crystal; symmetry; case; method; remark; E_surf [J/m^2]
Ag3AuCd; P21/m; (1 0 -1)-oriented surface; r2SCAN meta-GGA; -; 0.9
LaRu3B2; P6/mmm; (10-10) surface; r2SCAN meta-GGA; -; 2.0
ordered Sn0.125Ge0.875Te; R3m; (11-20)-oriented surface; r2SCAN+rVV10; -; 0.5
L11 PdPt; R-3m; (01-15)-oriented surface; r2SCAN+rVV10; -; 2.3
Mg2Ir5SiB2; P4/mbm; (3 1 0)-oriented surface; r2SCAN meta-GGA; -; 2.3
ordered Mg0.75Zn0.25Te; Pmn21; (1 1 0)-oriented surface; r2SCAN meta-GGA; -; 0.3
Ba8Sr7CaTi16O48; I4/mmm; (1 1 0)-oriented surface; r2SCAN meta-GGA; -; 1.2
TiAsTe; Immm; (0 1 1)-oriented surface; DFT (PBEsol); -; 0.6
TiNb2O7; Cm; (0 1 0)-oriented surface; r2SCAN meta-GGA; -; 0.9
Sc3GaN; Pm-3m; (2 1 0)-oriented surface; r2SCAN meta-GGA; -; 1.9
Mg5CdS6; C2/m; (131) surface; r2SCAN meta-GGA; -; 0.5
PdSO3; C2/m; (0 1 0)-oriented surface; r2SCAN+rVV10; -; 0.2
NdCu3S3; P-31m; (11-21)-oriented surface; r2SCAN meta-GGA; -; 0.4
Mn5Ga; Cmmm; (0 4 1)-oriented surface; r2SCAN meta-GGA; -; 1.7
Cu2GeTe2Se; Imm2; (1 0 0)-oriented surface; r2SCAN+rVV10; -; 0.5
NiOsSb4; C2/m; (1 1 0)-oriented surface, another termination, nonmagnetic calculation; r2SCAN+rVV10; -; 1.1
Fe3Co; P4/mmm; (1 1 2)-oriented surface; RPBE; -; 2.3
NiAs-type IrSn; -; (10-10)-oriented surface; r2SCAN meta-GGA; -; 1.3
CsHoTe2; R-3m; (0001)-oriented surface; r2SCAN+rVV10; may be polar; 1.0
Sr2(CN2)F2; Cmce; (311) surface; r2SCAN+rVV10; -; 0.7
Ga3Mo(NO2)4(NO3)16; P1; (0 0 1)-oriented surface; r2SCAN+rVV10; perhaps lowered by a distortion; 0.2
ordered In0.75Al0.25N; Cm; (0 1 0)-oriented surface; r2SCAN meta-GGA; -; 1.5
2H-VSe2; P63/mmc; (0001) surface; r2SCAN+rVV10; -; 0.2
anti-CdI2-type Ti2O; P-3m1; (01-12)-oriented surface; DFT (PBEsol); -; 2.0